DFT results

[HSE06+D3] C8H8ClNO6 (P-1, no. 2): unit cell dimension a = 4.985 angstrom, b-axis length = 8.401 angstrom, unit-cell edge length c = 12.35 angstrom, ρ_calc = 1.714 g/cm³, mean nearest-neighbour distance = 1.166 angstrom, smallest first-neighbour distance of hydrogen = 0.987 angstrom
[mBEEF] Ta4RuFe3 (P4/mmm) (remark: doubtful: it includes the strain energy of another functional's geometry): formation enthalpy = -0.23 eV/atom
[DFT-LDA] Bi2InTlZn2 (Cm, no. 8) (remark: doubtful: it includes the strain energy of another functional's geometry): formation enthalpy = 0.13 eV/atom
[MACE-MPA-0 (machine-learned potential)] Li2O3Ru (Immm, no. 71): min. optical phonon freq. at Γ (imag. as negative) = 172.1 cm-1
[optB88-vdW] GeSi3Sn4 (P3m1, no. 156), +1.5% (0001) biaxial strain: calculated band-gap energy = 0.00 eV
[HSE] Ca2CoNi3 (C2/m), +3.6% uniaxial strain along [010], other dimensions held: magnetization M = 0.09 Bohr magnetons per atom
[PBEsol+SOC] O6RuTaTi (P42nm, no. 102): magnetization M = 0.11 Bohr magnetons per atom
[GAM] CCl6Sr6Te (P4/mmm, no. 123): elastic stiffness c44 = 12.17 GPa, ν (Hill average) = 0.252, speed of sound (longitudinal, polycrystalline) = 4.082 km s⁻¹, aggregate shear-wave velocity VS = 2.350 km s⁻¹, elastic-constant Debye temperature TD = 243.1 K
[PET-OMat-S (machine-learned potential)] Fe2Ir2Pd3Pt (Pmmm, no. 47) (remark: without LO-TO splitting): highest optical phonon frequency at Γ = 215 cm-1
[r²SCAN] InSc2Se (R-3m, no. 166), under uniaxial strain of -3% in the [11-20] direction: DOS within ~0.2 eV of EF = 0.515 states/eV per atom, average vF = 4.166 10⁵ m/s, strain energy = 4.906 meV/atom, σ_uniaxial (tensile > 0) = -2.394 GPa
[OFR2] Fe2Ir5Ni2Si (P4/mmm, no. 123): formation enthalpy = -0.01 eV/atom
[r²SCAN] MgSc4Se8Zn (F-43m, no. 216), +0.5% (001) biaxial strain: strain energy = 0.257 meV/atom, average in-plane stress (σxx + σyy)/2 (tensile > 0) = 0.393 GPa
[DFT-LDA] CoGeTa (P4222, no. 93) (remark: doubtful: it includes the strain energy of another functional's geometry): formation enthalpy = -0.15 eV/atom
[GGA-PBEsol] delafossite PdCoO2 (R-3m): DOS within ~0.2 eV of EF = 0.163 states/eV per atom, average vF = 5.265 10⁵ m/s
[GGA-PBEsol] CrS2Sr (P4/nmm, no. 129), keeping the BaCrS2 lattice: DOS within ~0.2 eV of EF = 0.150 states/eV per atom, spin polarization near the Fermi level = 49.46 %, largest on-site spin moment = 3.384 μ_B, E_MCA (positive: easy axis, negative: easy plane) = 0.039 meV/atom, magneto-crystalline anisotropy energy (MAE) per volume (positive values favour an easy axis) = 0.272 MJ/m³, M_orb for the most magnetic atomic species = -0.021 μ_B
[HSEsol] YbFeIn2 (Cmcm): DOS within ~0.2 eV of EF = 0.387 states/eV per atom, spin polarization near the Fermi level = -23.80 %, largest on-site spin moment = 3.040 μ_B